Simulation summary

We ran hybrid DFT (HSE06) on an adatom of H on free-standing monolayer ZrNCl (β) (remark: depends on the cell's size; the same atoms are lower as another defect; not checked against measurements) and found that its neutral defect formation energy referenced to H$_2$ gas is 2.26 eV.

When a Ga atom (bonded to 4 O; 3.08 Å from the defect) at interstitial H (charge +1; as a hydroxyl; nearest metals In at 2.7 Å, In at 2.8 Å, Zn at 2.9 Å, Zn at 2.9 Å and Ga at 3.1 Å) in amorphous phase of In-Ga-Zn-O with 1:1:2 cation stoichiometry is calculated with HSE06 on r2SCAN geometries (remark: such values missed their lab check; a learned potential made the glass), the ⁷¹Ga quadrupolar coupling constant C_Q is -13.1 MHz.